Crystal & Case & Method & Remark & d_O-Si [angstrom] & Bond length between surface O and adsorbate Hf [angstrom] \\
\hline
α-cristobalite SiO2(101) with 4.9 single silanols per nm² & surface O atom (bonded to Si, and to Hf of the adsorbate; 0.4 Å below the adsorbate-free surface's top heavy atom) beside the adsorbed product of the step Hf-O-H* + SiCl4 → Hf-O-SiCl3* + HCl (earlier: HfCl4 binds at O-H and loses Cl as HCl, then H2O replaces the grafted group's Cl with OH, releasing HCl (three times)), coverage 0.61 per nm² & r²SCAN+rVV10 & the product may have lower forms & 1.61 & 1.93 \\